The Si_C–Mg_Si pair in 4H-SiC (4H polytype, charge -1, spin 1/2, on the quasi-cubic site of C and the quasi-cubic site of Si, about C3v symmetry, nucleus: C with 4 Si at 1.87 to 1.89 Å, 5.8 Å from the atom with the most spin, mean of 6 alike) was studied in PBEsol on HSE06 geometries, where its ¹³C isotropic hyperfine parameter a_iso equals 1.95 MHz, its dipolar ¹³C hyperfine coupling constant T (A∥ = a_iso + 2T) equals 0.37 MHz and its Voronoi atomic spin population ρ equals 0.004 electrons.